First-principles data

Compound  Space group  Case  Theory  Density of electronic states g(E) within roughly 0.2 eV on either side of the Fermi level [states/eV per atom]
CuMoTi₂ (110) surface  P4/mmm  4.5 Å slab  r²SCAN+SOC  0.931
Sc3Zr2Co2  C2/m  (001) surface, 7.4 Å film  BEEF-vdW  1.355